Simulation summary

Formula & System & Method & Remark & Length of the shortest adsorbate-to-surface N-Cu bond [Å] & Largest change in F-N bond length on adsorption [Å] \\
\hline
NF$_3$ on unpassivated, bare Cu(100) & molecular adsorption, coverage 0.99 nm⁻² & r²SCAN+rVV10 & at best metastable, as a reacted form is lower in r2SCAN+rVV10 & 2.38 & -0.003 \\